When an O atom (bonded to 2 Ge at 1.74 to 1.78 Å with an angle of 140°; 3.7 Å from the defect's centre; 1.8 Å into the amorphous GeO2 from the interface) at a Ge dangling bond (backed by three Ge) (charge 0; spin moment 1 μB; 0.8 Å into the Ge from the interface) in a stack of GeO2/Ge(001) interface is calculated with HSE06 ΔSCF (remark: atoms' shifts narrowly missed their lab check; one small model of the interface; the mean of any spin-split line), the core-level O 1s binding-energy shift (relative to the mean line inside the amorphous GeO2 without the defect) is -0.67 eV.
When an O atom (bonded to 2 Al at 1.76 to 1.84 Å and 1 Ga at 1.80 Å; 2.8 Å from the defect's centre; 0.2 Å into the amorphous Al2O3 from the interface) at an O vacancy with added F (charge +1; 1.2 Å into the amorphous In3GaZn2O8 from the interface) in a stack of non-crystalline Al2O3 layer over a non-crystalline In3GaZn2O8 underlayer is calculated with PBEsol ΔSCF on HSE06 geometries (remark: atoms' shifts narrowly missed their lab check; one small model of the interface), the core-level O 1s binding-energy shift (relative to the mean line inside the amorphous Al2O3 without the defect) is 0.22 eV, the initial-state part of the O 1s shift (relative to the mean line inside the amorphous Al2O3 without the defect) is 0.47 eV and the final-state (screening) part of the O 1s shift (relative to the mean line inside the amorphous Al2O3 without the defect) is -0.25 eV.
We ran HSE06 ΔSCF on r²SCAN geometries on the complex formed by H in an interstitial position and a vacant O site in MgO (charge +1, atom: O with 6 Mg at 2.08 to 2.14 Å, 2.9 Å from the defect) (remark: such values missed their lab check; the H fills the vacancy) and found that its core-level O 1s binding-energy shift (relative to the perfect crystal) is 0.45 eV.
When an O atom (bonded to 1 Si at 1.59 Å and 1 Zr at 1.98 Å with an angle of 170°; 2.4 Å from the defect's centre; 0.1 Å into the amorphous SiO2 from the SiO2/Hf0.5Zr0.5O2 interface nearest the channel's lower face) at interstitial H (charge -1; 1.6 Å into the amorphous Hf0.5Zr0.5O2 from the SiO2/Hf0.5Zr0.5O2 interface nearest the channel's lower face) in a stack of Si(001)/SiO2/Hf0.5Zr0.5O2 stack is calculated with HSE06 ΔSCF (remark: atoms' shifts narrowly missed their lab check; one small model of the interface; includes a wider rearrangement of the stack), the core-level O 1s binding-energy shift (relative to the mean line inside the amorphous SiO2 on the channel's upper face without the defect) is -1.39 eV.
We ran HSE06 ΔSCF on r²SCAN+rVV10 geometries on an O atom (bonded to Ru, and to O and Hf of the surface) of intact adsorbed RuO4 on clean m-HfO2(001) (coverage 0.95 × 10¹⁴ cm⁻²) (remark: not checked against measurements; the surface is metastable, as it has a lower form; a bond of the surface opens; less sure, as electrons probably drifted into a level that the hole pulls down) and found that its core-level O 1s binding-energy shift (relative to O bonded to Ru in gaseous RuO4) is -0.20 eV.
When an O atom (bonded to 1 Al at 1.76 Å, 1 Ga at 1.85 Å and 1 Mg at 1.99 Å; bonded to the added Mg; 0.5 Å into the amorphous Al2O3 from the interface) at a Ga dangling bond (backed by two As and one O) with Mg in place of the Ga (charge 0; at the interface) in a stack of Al2O3 on Ga-terminated GaAs(001) is calculated with PBEsol ΔSCF on HSE06 geometries (remark: atoms' shifts narrowly missed their lab check; one small model of the interface; includes a wider rearrangement of the stack; atoms move off their sites; the defect has rebonded away from its first site), the core-level O 1s binding-energy shift (relative to the same atom without the defect) is -0.05 eV, the initial-state part of the O 1s shift (relative to the same atom without the defect) is -0.08 eV and the final-state (screening) part of the O 1s shift (relative to the same atom without the defect) is 0.03 eV.
When an O atom (neighbours Ga at 1.83 Å (which has 4 O), Ga at 1.88 Å (4 O), Ga at 1.90 Å (4 O); 3.55 Å from the defect) at an O vacancy with one H 3.9 Å away (charge +1; as H on metal; the missing O was bonded to 3 Ga; the metals nearest to the vacant site are Ga at 1.8 Å, Ga at 2.1 Å, Ga at 2.4 Å, Ga at 2.9 Å and Ga at 3.2 Å) in amorphous Ga-Zn oxide (Ga:Zn = 5:1) is calculated with HSE06 ΔSCF on r²SCAN geometries (remark: not checked against measurements; a learned potential made the glass; without the cell's charged background, about 0.2 eV higher per unit of positive charge), the core-level O 1s binding-energy shift (relative to its element's mean in the defect-free film) is 0.70 eV.
We ran r²SCAN ΔSCF on HSE06 geometries on an O atom (bonded to 2 Hf at 2.06 to 2.36 Å and 2 Zr at 2.14 to 2.28 Å; 2.4 Å from the defect's centre; 5.4 Å into the orthorhombic Hf0.5Zr0.5O2 from the interface) at an O vacancy (charge +1; spin moment 1 μB; 4.5 Å into the orthorhombic Hf0.5Zr0.5O2 from the interface) in a stack of orthorhombic Hf0.5Zr0.5O2(100) slab supported on non-crystalline SiO2 (remark: atoms' shifts narrowly missed their lab check; one small model of the interface; the alloy is an ordered stand-in; the mean of any spin-split line) and found that its core-level O 1s binding-energy shift (relative to the mean line inside the orthorhombic Hf0.5Zr0.5O2 without the defect) is 0.38 eV.
We ran r²SCAN ΔSCF on an O atom (of a hydroxyl; neighbours Ga at 1.90 Å (which has 5 O), In at 2.22 Å (6 O), In at 2.54 Å (4 O); H at 0.977 Å; 0.98 Å from the defect) at interstitial H (charge -1; as a hydroxyl; nearest metals Ga at 2.3 Å, In at 2.7 Å, In at 2.8 Å, In at 3.1 Å and Ga at 3.2 Å) in a-In–Ga–Zn–O with cation ratio In:Ga:Zn = 2:3:1 (remark: a learned potential made the glass; it may ionize in a larger cell; metals trap two of the electrons, and in HSE06 such forms are almost never as stable as charge +1; without the cell's charged background, about 0.2 eV higher per unit of positive charge) and found that its core-level O 1s binding-energy shift (relative to its element's mean in the defect-free film) is 1.67 eV.
We ran HSE06 ΔSCF on r²SCAN+rVV10 geometries on an O atom (in C2H3O2; bonded to C; accepting 2 H bonds from O) of reacted acetic acid (split into C2H3O2 (on Al) and H (on O)) on AlN(0001) with H2O adsorbed on a quarter of the first-layer Al atoms and OH on all the others (coverage 1.00 × 10¹⁴ cm⁻²) (remark: not checked against measurements; the slab has an unscreened polarization field; the surface is metastable, as it has a lower form; other products may be lower) and found that its core-level O 1s binding-energy shift (relative to O bonded to C in gaseous AcOH) is -1.20 eV.
When an O atom (of a hydroxyl; neighbours Zn at 2.08 Å (which has 4 O), Zn at 2.21 Å (3 O), Zn at 2.24 Å (5 O); H at 0.969 Å; 0.97 Å from the defect) at interstitial H (charge -1; as a hydroxyl; nearest metals Zn at 2.3 Å, Zn at 2.4 Å, Zn at 2.6 Å, Zn at 2.7 Å and Ga at 3.0 Å) in amorphous ternary oxide containing gallium and zinc in a mole ratio of 1 to 2 is calculated with HSE06 ΔSCF on r²SCAN geometries (remark: a learned potential made the glass; metals trap two of the electrons, and in HSE06 such forms are almost never as stable as charge +1; includes a lasting rearrangement of the glass; without the cell's charged background, about 0.2 eV higher per unit of positive charge), the core-level O 1s binding-energy shift (relative to its element's mean in the defect-free film) is 0.62 eV.
We ran r²SCAN ΔSCF on HSE06 geometries on an O atom (bonded to 3 Al at 1.75 to 1.92 Å; 2.6 Å from the defect's centre; 2.8 Å into the amorphous Al2O3 from the interface at the Ga face (0001) of GaN) at an O vacancy with added 2 F (charge 0; 0.7 Å into the amorphous Al2O3 from the interface at the Ga face (0001) of GaN) in a stack of Al2O3 on (0001) GaN (remark: atoms' shifts narrowly missed their lab check; one small model of the interface; the glass has partly ordered) and found that its core-level O 1s binding-energy shift (relative to the mean line inside the amorphous Al2O3 without the defect) is -0.03 eV.
When an O atom (of a hydroxyl; neighbours Ga at 1.96 Å (which has 5 O), Zn at 2.11 Å (5 O); H at 0.981 Å; 0.98 Å from the defect) at interstitial H (charge -1; as a hydroxyl; nearest metals Ga at 2.5 Å, Zn at 2.7 Å, Ga at 2.8 Å, Zn at 2.9 Å and In at 2.9 Å) in a-In–Ga–Zn–O with cation ratio In:Ga:Zn = 1:3:6 is calculated with HSE06 ΔSCF on r²SCAN geometries (remark: a learned potential made the glass; metals trap two of the electrons, and in HSE06 such forms are almost never as stable as charge +1; includes a lasting rearrangement of the glass; without the cell's charged background, about 0.2 eV higher per unit of positive charge), the core-level O 1s binding-energy shift (relative to its element's mean in the defect-free film) is -0.07 eV.
We ran PBEsol ΔSCF on HSE06 geometries on an O atom (bonded to 3 Zr at 2.07 to 2.19 Å; 1.6 Å from the defect's centre; 2.6 Å into the amorphous ZrO2 from the interface) at an O vacancy (charge +2; 4.1 Å into the amorphous ZrO2 from the interface) in a stack of amorphous ZrO2 on amorphous Al2O3 (remark: atoms' shifts narrowly missed their lab check; one small model of the interface; includes a wider rearrangement of the stack) and found that its core-level O 1s binding-energy shift (relative to the same atom without the defect) is 0.31 eV, its initial-state part of the O 1s shift (relative to the same atom without the defect) is 0.32 eV and its final-state (screening) part of the O 1s shift (relative to the same atom without the defect) is -0.01 eV.
We ran HSE06 ΔSCF on r²SCAN geometries on an O atom (of a hydroxyl; neighbours In at 2.10 Å (which has 5 O), In at 2.27 Å (6 O); H at 0.981 Å; 0.98 Å from the defect) at interstitial H (charge +1; as a hydroxyl; nearest metals In at 2.6 Å, In at 2.6 Å, In at 2.6 Å, In at 2.7 Å and In at 2.8 Å) in In2O3 (amorphous) (remark: a learned potential made the glass; without the cell's charged background, about 0.2 eV higher per unit of positive charge) and found that its core-level O 1s binding-energy shift (relative to its element's mean in the defect-free film) is 1.25 eV.
When an O atom (neighbours Zn at 1.87 Å (which has 3 O), Zn at 1.99 Å (4 O), Zn at 2.00 Å (4 O), Zn at 2.03 Å (4 O); 2.8 Å from the defect) at an O vacancy (charge +2; the missing O was bonded to 1 In and 3 Zn; nearest metals Zn at 1.6 Å, Zn at 2.2 Å, Zn at 2.2 Å, In at 3.2 Å and In at 3.3 Å) in amorphous ternary oxide containing indium and zinc in a mole ratio of 1 to 2 is calculated with HSE06 ΔSCF on r²SCAN geometries (remark: not checked against measurements; a learned potential made the glass; includes a lasting rearrangement of the glass; without the cell's charged background, about 0.2 eV higher per unit of positive charge), the core-level O 1s binding-energy shift (relative to its element's mean in the defect-free film) is 1.04 eV.
We ran r²SCAN ΔSCF on an O atom (of a hydroxyl; neighbours In at 2.12 Å (which has 6 O), In at 2.17 Å (6 O), In at 2.34 Å (6 O); H at 0.998 Å; 1.0 Å from the defect) at interstitial H (charge +1; as a hydroxyl; nearest metals In at 2.4 Å, In at 2.4 Å, In at 2.7 Å, Ga at 2.7 Å and Ga at 2.9 Å) in amorphous ternary oxide containing indium and gallium in a mole ratio of 2 to 1 (remark: a learned potential made the glass; without the cell's charged background, about 0.2 eV higher per unit of positive charge) and found that its core-level O 1s binding-energy shift (relative to its element's mean in the defect-free film) is 1.42 eV.
When substitutional Bi on the Ti site in anatase (TiO2) (charge -1, atom: O with 2 Ti at 1.91 to 1.95 Å and 1 Bi at 2.30 Å, 2.3 Å from the defect) is calculated with r²SCAN ΔSCF (remark: such values missed their lab check), the core-level O 1s binding-energy shift (relative to the perfect crystal) is -0.43 eV, the initial-state part of the O 1s shift (relative to the perfect crystal) is -0.28 eV and the final-state (screening) part of the O 1s shift (relative to the perfect crystal) is -0.15 eV.
When a surface O atom (bonded to 3 La, and to C of the adsorbate; 0.5 Å above the adsorbate-free surface's top heavy atom) beside intact adsorbed acetic acid on bare (0001)-oriented slab of hexagonal La2O3 (coverage 0.83 × 10¹⁴ cm⁻²) is calculated with PBEsol ΔSCF on r²SCAN+rVV10 geometries (remark: its lab check passed, but had no case like this; the substrate's O line converged slowly; at best metastable, as a reacted form is lower; a little less sure, as it converged slowly), the core-level O 1s binding-energy shift (relative to the substrate's own line) is 1.93 eV.
When an O atom (neighbours Zn at 1.91 Å (which has 4 O), Zn at 1.91 Å (4 O), In at 2.02 Å (5 O)) in a-In–Ga–Zn–O with cation ratio In:Ga:Zn = 2:1:3 (defect-free, melt-quenched sample 5) is calculated with r²SCAN ΔSCF (remark: not checked against measurements; a learned potential made the glass), the core-level O 1s binding-energy shift (relative to its element's mean in the defect-free film) is -0.57 eV.
We ran r²SCAN ΔSCF on HSE06 geometries on an O atom (bonded to 3 Hf at 2.00 to 2.14 Å; 2.7 Å from the defect's centre; 5.0 Å into the amorphous HfO2 from the interface) at interstitial H (charge +1; 5.7 Å into the amorphous HfO2 from the interface) in a stack of amorphous HfO2 on amorphous InGa3Zn2O8 (remark: atoms' shifts narrowly missed their lab check; one small model of the interface; includes a wider rearrangement of the stack) and found that its core-level O 1s binding-energy shift (relative to the same atom without the defect) is 0.39 eV.
We ran HSE06 ΔSCF on r²SCAN+rVV10 geometries on an O atom (bonded to N, and to Zr of the surface) of intact adsorbed N2O on hydroxylated m-ZrO2(-111) slab with 4.5 bridge-bonded OH per nm² of surface (coverage 0.75 × 10¹⁴ cm⁻²) (remark: not checked against measurements; less sure, as electrons probably drifted into a level that the hole pulls down) and found that its core-level O 1s binding-energy shift (relative to O bonded to N in gaseous N2O) is -1.17 eV.
We ran r²SCAN ΔSCF on La on Al's site next to interstitial Cu in alpha-Al2O3 (R-3c) (charge +1, atom: O with 3 Al at 1.81 to 1.86 Å and 1 La at 2.54 Å, 2.5 Å from the defect) (remark: such values missed their lab check) and found that its core-level O 1s binding-energy shift (relative to the perfect crystal) is 0.12 eV, its initial-state part of the O 1s shift (relative to the perfect crystal) is 0.20 eV and its final-state (screening) part of the O 1s shift (relative to the perfect crystal) is -0.08 eV.
When an O atom (bonded to 2 Si at 1.57 to 1.75 Å with an angle of 136°; 2.3 Å from the defect's centre; 3.1 Å into the amorphous SiO2 from the interface) at interstitial H (charge -1; 4.5 Å into the amorphous SiO2 from the interface) in a stack of SiO2 on Si0.75Ge0.25(001) strained to Si is calculated with PBEsol ΔSCF on HSE06 geometries (remark: atoms' shifts narrowly missed their lab check; one small model of the interface; the alloy is an ordered stand-in), the core-level O 1s binding-energy shift (relative to the same atom without the defect) is -2.54 eV, the initial-state part of the O 1s shift (relative to the same atom without the defect) is -2.22 eV and the final-state (screening) part of the O 1s shift (relative to the same atom without the defect) is -0.32 eV.